Computed values

monoclinic LiSeSbS (Pm) by PBEsol => minimum first-shell coordination distance d_min of Sb 2.387 Å, maximum first-shell bond length around antimony 2.387 Å
monoclinic Ga2AsSb (Cm) by r²SCAN => minimum first-shell coordination distance d_min of Sb 2.618 Å, maximum first-shell bond length around antimony 2.653 Å
monoclinic Sb2SSeTe (P21/m) by r2SCAN+D3(BJ) => minimum first-shell coordination distance d_min of Sb 2.529 Å
monoclinic InAl2P2Sb (Cm) by r²SCAN => minimum first-shell coordination distance d_min of Sb 2.624 Å, maximum first-shell bond length around antimony 2.805 Å